{"formula": "rhombohedral S₃Se₂TeTi₃", "sg": "R3", "xc": "r2SCAN+D3(BJ)", "DOS within ~0.2 eV of E_F [states/eV per atom]": 0.258}